Formula, Symmetry, System, observed, Functional, Remark, Result
cubic ScZrSi₄, F4̄3m, -, -, PBEsol, -, N(E) within ~0.2 eV of EF 0.690 states/eV per atom; GH 4.61 GPa; Young's modulus E in the Hill approximation 13.66 GPa; elastic tensor component C11 130.1 GPa; elastic tensor component C12 121.8 GPa; elastic tensor component C44 4.93 GPa
monoclinic Zr₃Ti₆CN₂, C2/m, -, -, PBEsol, -, V/N 15 Å3/atom
rhombohedral KNbO₃, -, -, -, GW (G0W0@PBE), -, calculated minimum vertical band gap 4.576 eV
tetragonal Cu₂CdSnTe₄, I4̄2m, +1.5% uniaxial strain along [100], -, HSE06, -, V/N 31 Å3/atom
tetragonal Au₂MgSiTe₄, I4̄, -, -, PET-MAD-S 1.6 (machine-learned potential), without LO-TO splitting, highest phonon wavenumber at q = 0 (without LO–TO splitting) 325 cm^-1
orthorhombic Ni₄AuCuSn₂, Amm2, -, -, r2SCAN, -, V/N 14 Å3/atom
Y3ScO, Pm-3m, -, -, r2SCAN, -, V/N 23 Å3/atom
orthorhombic InSnF₅, Immm, -1.5% biaxial strain in the (001) plane, -, PBEsol, -, V/N 20 Å3/atom
trigonal Hf₂SnSe₆, P3̄m1, -, -, r²SCAN+D3(BJ), -, V/N 26 Å3/atom
rhombohedral SnSi₁₃, R3m, on the lattice of GeSi13, -, LDA, -, N(E) within ~0.4 eV of EF 0.082 states/eV per atom
K2Li2SnTe4, C222, -, -, HSE06, -, calculated minimum vertical band gap 1.749 eV
tetragonal Ba₂Zn₂As₂O, I4/mmm, -, -, HSE06, -, N(E) within ~0.2 eV of EF 0.134 states/eV per atom
orthorhombic ZnBiTe, Pmn2₁, on the lattice of NiBiTe, -, PBEsol, without LO-TO splitting, highest phonon wavenumber at q = 0 (without LO–TO splitting) 230 cm^-1
rhombohedral KCuAgBiCl₆, R3, -, -, r2SCAN, doubtful, harmonic mean of the directional hole effective masses 3.945 m_e
CrGe2, I4/mmm, -, -, LDA, -, E_form 0.0 eV per atom
tetragonal LuPtGe₃, I4mm, -, -, LDA, -, N(E) within ~0.2 eV of EF 0.306 states/eV per atom
orthorhombic PtSi, Pnma, -, "a = 5.93 Å (oP8, on the paper's own axes), density = 12.4 g/cm³ (MnP type)", PBEsol, -, lattice parameter a 5.573 Å; lattice constant b 3.610 Å; lattice parameter c 5.923 Å; mass density 12.44 g/cm3; average nearest-neighbor distance 2.422 Å
InGeBiS, P3m1, -, -, rev-vdW-DF2, -, E_form -0.2 eV per atom
monoclinic La₂Ag₂O₅, C2/m, at 8 GPa, -, r²SCAN+D3(BJ)+SOC, -, N(E) within ~0.2 eV of EF 0.261 states/eV per atom
trigonal Mg₃Pd₄Zn₂, P3̄m1, -, -, r2SCAN, -, electron-phonon resistivity at 300 K 9 μΩ·cm
rhombohedral ordered Mg₀.₅Cd₀.₅S, R3̄m, -, -, HSE06, -, V/N 24 Å3/atom
rhombohedral ordered AlAs₀.₂Sb₀.₈, R3m, at 1.5 GPa, -, PET-MAD-S 1.6 (machine-learned potential), -, minimum optical phonon frequency ω_min at the Γ point (imaginary modes negative) 37.41 cm^-1
monoclinic Cd₂Zr₃O₈, C2/m, -, -, HSE06, -, calculated minimum vertical band gap 4.951 eV; GH 36.26 GPa; Young's modulus E in the Hill approximation 99.12 GPa; polycrystalline Poisson's ratio ν (Hill average) 0.367; longitudinal wave velocity of the polycrystalline aggregate 5.524 km s⁻¹; transverse elastic wave velocity in the polycrystal 2.534 km s⁻¹
tetragonal VPd₂Zn, P4/mmm, -, -, BLYP, -, V/N 15 Å3/atom